- Sc-Pd-Ag compound ScPdAg (I4mm), Co_Pd center, on 1 of 9 sublattice sites: DFT-r2SCAN substitutional energy 1.58 eV
- laitakarite (Bi4Se3), Cl_Se center (3-fold site), on 1 of 12 sublattice sites: HSE06+D3(BJ) (remark: doubtful: the k-mesh, or the interpolation on it, may be too coarse) substitutional energy 0.13 eV
- Mg-Au-In compound Mg3Au2In (Pmc21), Pb_In center, on 1 of 4 sublattice sites: DFT-PBEsol substitutional energy 0.37 eV
- Zr2TiGeO8 (P2), Pd_Ge center, on 1 of 4 sublattice sites: DFT-r2SCAN substitutional energy 4.74 eV
- WMoSi4C6 (P3m1), Al substituting for Si (site 1 of 4), 1 in 16: BEEF-vdW (remark: doubtful: it includes the strain energy of another functional's geometry) substitutional energy 0.43 eV
- Na2TiGeO5 (P4/nmm), Ga_Ge center, on 1 of 4 sublattice sites: DFT-r2SCAN substitutional energy 2.01 eV
- Ga6AsSb5 (C2), Zn_Ga center (next to 4 Sb), on 1 of 24 sublattice sites: DFT-PBEsol (remark: doubtful) substitutional energy 0.30 eV
- wurtz-stannite Ag2CdGeS4, substitutional vanadium impurity at the silver site, on 1 of 8 sublattice sites: DFT-r2SCAN substitutional energy 0.14 eV
- palladium mercury rhodium oxide PdHgRh2O6 (Cmmm), As_O center (2-fold site), on 1 of 18 sublattice sites: TM (remark: doubtful: it includes the strain energy of another functional's geometry) substitutional energy 2.57 eV
- Mg2Pd3Sn2 (R3m), Li substituting for Pd (site 2 of 3), 1 in 12: DFT-HSE06 (remark: doubtful: it includes the strain energy of another functional's geometry) substitutional energy 1.26 eV
- ditantalum silicide (I4/mcm), Pt_Ta center, on 1 of 16 sublattice sites: DFT-r2SCAN substitutional energy 0.51 eV
- orthorhombic beryllium silicon nitride, Pt_Be center, on 1 of 8 sublattice sites: DFT (LDA) (remark: doubtful: it includes the strain energy of another functional's geometry) substitutional energy 7.80 eV